DFT results

aminated monoclinic HfO2(001), with 3.8 bridging NH2 and 3.8 bridging OH per nm², MoO2Cl2 adsorbed on a full inhibitor layer of aniline (bound by aniline + NH2* → C6H6N* + NH3; 3.8 per nm²), less one molecule per cell,, 1.06 nm² cell by rev-vdW-DF2//r²SCAN+rVV10 (remark: not checked against measurements; the slab has a lower form) => adsorption energy for molecular (undissociated) adsorption, negative if favourable -1.14 eV
bare TiN(100), bis(ethylcyclopentadienyl)ruthenium adsorbed on a full inhibitor layer of pyrrole (bound by pyrrole → C4H4N* + ½ H2; 3.9 per nm²), 1.78 nm² cell by r²SCAN+rVV10 (remark: not checked against measurements; its electronic state is in doubt) => adsorption energy for molecular (undissociated) adsorption, negative if favourable -0.70 eV